Calculated properties

compound; case; functional; remark; total cross section for ionization by electron impact at 8 eV [Å²]; total cross section for ionization by electron impact at 10 eV [Å²]; total cross section for ionization by electron impact at 12 eV [Å²]; total cross section for ionization by electron impact at 15 eV [Å²]; total cross section for ionization by electron impact at 20 eV [Å²]; total cross section for ionization by electron impact at 30 eV [Å²]
gaseous Ir(EtCp)(C2H4); name: (ethylcyclopentadienyl)(ethylene)iridium; binary-encounter-Bethe (BEB) theory on G0W0 levels//ωB97X-D3(BJ); not checked against measurements; 0.336; 1.86; 3.87; 7.68; 14.7; 24.2